Computed values

| Crystal | Space group | System | Method | Result |
|---|---|---|---|---|
| FeCoNi2B4 | Pm | +1.5% uniaxial strain along [100] | GGA-PBEsol | mean density of states in a window of roughly ±0.2 eV centred on E_F 0.443 states/eV per atom; strain energy per atom 1.959 meV per atom; σ (uniaxial, tension positive) 5.297 GPa |
| NiCu3Pd4Mn | Fmm2 | at p = 4 GPa | GGA-PBEsol | lattice constant a 3.742 angstrom; cell length b 11.05 angstrom; unit-cell edge length c 11.01 angstrom; theoretical density 10.65 g/cm3; average distance from each atom to its closest neighbor 2.528 angstrom; min. Pd–1NN distance 2.501 angstrom |